Pd₃AuSn₂ [P3̄m1, no. 164], +2% axial strain in the [11̄00] direction; PBE; electronic DOS in a window of about ±0.2 eV centered on the Fermi energy: 0.356 states/eV per atom